Calculated properties

We ran r²SCAN+rVV10 on MgMnIn4Se8 in No. 160 (600 K) and found that its median MFP of heat-carrying phonons is 49 nm, its median vg of heat-carrying phonons is 2.2 km/s and its median lifetime of the phonons responsible for heat conduction is 18 ps.
When NbO(PO4) in Pna21 is calculated with DFT (r2SCAN), the heat capacity per unit mass at constant volume and 298 K is 0.570 J/g·K.
We ran DFT (r2SCAN) on α-PbAlO(BO3) (600 K) and found that its phonon frequency below which 50% of the heat is carried is 54 cm-1 and its phonon frequency below which 90% of the heat is carried is 372 cm-1.
When BiMnVO5 in P-1 (at 600 K) is calculated with r²SCAN+U, the lattice component of thermal conductivity (κl) is 1.8 W/m·K, the κ_lat without phonon-isotope scattering is 1.8 W/m·K, the lattice thermal conductivity at a grain size of 100 nm is 1.5 W/m·K, the phonon thermal diffusivity Dph is 0.68 mm²/s, the isochoric volumetric heat capacity is 2.71 MJ/(m³ K) and the heat-capacity-weighted phonon–phonon linewidth in per cent of frequency is 6.4.
When In3AsSe6 in P-1 is calculated with r²SCAN and r²SCAN+rVV10, the highest infrared-active longitudinal optical mode frequency is 256 cm-1.
We ran DFT (r2SCAN) on NiRhAs in No. 129 and found that its root-mean-square displacement of Ni along one axis at 0 K is 0.040 Å, its root-mean-square displacement of Rh along one axis at 0 K is 0.037 Å and its root-mean-square displacement of As along one axis at 0 K is 0.036 Å.
We ran HSE06+SOC on holes in tetragonal TlInSe2 in I4/mcm and found that its thermopower at 900 K for a doping level of 1e+18 cm⁻³ is 514 uV/K, its thermopower at 900 K for a doping level of 1e+19 cm⁻³ is 354 uV/K and its thermopower at 900 K for a doping level of 1e+20 cm⁻³ is 169 uV/K.
We ran r²SCAN+rVV10 on CsGa3S5 in P21/c (at 300 K) and found that its median phonon group velocity (heat-carrying modes, minimum-κ direction) is 1.2 km/s and its τ_median of heat carriers along the axis of smallest κ is 23 ps.
We ran DFT (r2SCAN) on D019 Ti3In in No. 194 and found that its u_rms,∥c(Ti, 298 K) is 0.075 Å, its rms thermal displacement of Ti atoms normal to the c axis at 298 K is 0.079 Å, its u_rms,∥c(In, 298 K) is 0.074 Å and its rms thermal displacement of In atoms normal to the c axis at 298 K is 0.070 Å.
We ran r²SCAN+U on Ba2CrF6 in No. 64 (remark: has imaginary modes) and found that its lowest phonon frequency ω_min (imaginary shown as negative) is -47 cm-1, its maximum phonon frequency is 560 cm-1 and its highest Γ-point LO phonon wavenumber is 559 cm-1.
When LaCuZnP2 in No. 156 (600 K) is calculated with DFT (r2SCAN), the median phonon group velocity (heat-carrying modes, minimum-κ direction) is 1.9 km/s and the τ_median of heat carriers along the axis of smallest κ is 6.4 ps.
When MgSiP2 in Pna21 is calculated with DFT (r2SCAN) (remark: signs depend on the cell's orientation), the SHG coefficient d33 is 31.3 pm/V, the SHG coefficient d32 is -20.2 pm/V and the SHG coefficient d31 is -20.0 pm/V.